Computed values

Formula	Symmetry	System	Functional	Result
LiTlZnSe2(010) surface	C2/m	4.1 Å thick film	HSE12+SOC	calculated direct band gap 3.206 eV
YAgS2	P3m1	-	HSE	calculated direct band gap 3.292 eV; hole effective mass (harmonic mean over directions) 0.907 m_0
CsZnAs	C2/m	-	HSE	calculated direct band gap 1.669 eV
TaIrO4(100) surface	C2/m	5.9 Å thick film	sX-LDA	calculated direct band gap 2.624 eV